Within rev-vdW-DF2, solid C8H20GeN2O2 (SMILES CN(C)CC[O][Ge][O]CCN(C)C) (molecular solid, space group P212121, 8 formula units in the primitive cell) is found to have a mean bond length ⟨d(Ge–O)⟩ of 1.911 Å, a closest intermolecular Ge···H contact of 2.94 Å, a shortest intermolecular H···H distance of 2.16 Å and a closest intermolecular O···H contact of 2.49 Å.